First-principles data

With r²SCAN, we obtain for Fe substituting for Si in Sn6SiO8 (space group F-43m) (1 in 4) a lattice constant a of 10.36 Å, a mean distance from the doped site to its 4 nearest neighbours of 1.886 Å and a change in volume per atom of 0.145 %.

With r2SCAN-L, we obtain for titanium replacing iodine in orthorhombic CsIO₃ (space group Pmn2₁, #31) (1/6 substitution) a net spin moment of the cell of 1 μB and a largest spin moment on one atom of 0.484 μB.

With r²SCAN, we obtain for a (010)-oriented surface of monoclinic Cs₂BaCd₂O₄ (space group C2/m, #12) (5.9 Å thin film) an electron affinity of 1.59 eV.

With MS0, we obtain for tetragonal Ag₂Cu₃ (space group I4/mmm, #139) (remark: doubtful: it includes the strain energy of another functional's geometry) a formation energy of 0.07 eV/atom.

With r²SCAN, we obtain for Zn substituting for Na in NaAg2BiBr6 (space group R3) (1 in 4) a lattice constant a of 7.205 Å, a lattice constant c of 19.86 Å, a mean distance from the doped site to its 6 nearest neighbours of 2.740 Å and a change in volume per atom of -1.405 %.

Calculations on monoclinic Mo₃Re₂S₇Te₃ (space group Cm, #8) with r2SCAN+D3(BJ) yield a volume of 20.2 Å³/atom.

Calculations on the (11-20) surface of LaSF (space group P-6m2) (12.3 Å film) with HSE12s yield a calculated smallest direct gap of 2.833 eV. Measurements on bulk LaSF (tetragonal, PbFCl type, P4/nmm) find an optical gap of 3.0 eV (diffuse reflectance).

Calculations on a (100)-oriented surface of orthorhombic Cu₂AlTeSe₂ (space group Cmc2₁, #36) (11.8 Å thin film) with HSE (remark: doubtful: it includes the strain energy of another functional's geometry) yield a surface energy of 0.25 J/m2.